Computed values

compound  space group  theory  result
ScZrGa  I4mm  r2SCAN meta-GGA  mean net atomic charge of Sc from Bader analysis 1.25 e; mean net atomic charge of Zr from Bader analysis 0.10 e; mean net atomic charge of Ga from Bader analysis -1.35 e
HfRhZn₂  Pmmn, orthorhombic  r2SCAN meta-GGA  mean net atomic charge of Hf from Bader analysis 1.62 e; mean net atomic charge of Rh from Bader analysis -1.25 e; mean net atomic charge of Zn from Bader analysis -0.19 e